First-principles data

| crystal | symmetry | system | theory | VBM depth below vacuum [eV] |
|---|---|---|---|---|
| Ag3BiO3 | R3c | (11-20) facet | r2SCAN+rVV10 | 5.4 |
| Cs2MnWN4 | Cm | (010) surface | r2SCAN | 2.2 |